compound	case	functional	shortest Zn-Cu contact [angstrom]	QTAIM (Bader) atomic charge of the Zn solute [e]	increase in normal expansion over the pure, solute-free grain boundary [angstrom]
Zn at the grain boundary of a Σ5 (001) twist bicrystal of fcc Cu	on Cu sites, solute coverage 1.56 atoms/nm²	r2SCAN	2.61	0.27	0.02